Calculated properties

According to DD-r2SCAN, Hf on Al's site next to a vacancy of N in wurtzite AlN (space group P63mc) (net spin 1 μB at charge -1 and 0 μB at charge -2) has a double acceptor level (-/2-) above Ev of 5.47 eV and a double acceptor level (-/2-) below Ec of 1.18 eV.